First-principles data

1. ordered Cs0.5Rb0.5VN2 (space group F-43m), +1% [110] uniaxial strain: DFT (PBEsol) total energy per atom referenced to zero strain 0.626 meV per atom, applied uniaxial stress (σ > 0 for tension) 1.146 GPa
2. PbSe2 (space group I4/mcm), -1.5% [100] uniaxial strain: optB88-vdW mean atomic volume 28.7 Å^3/atom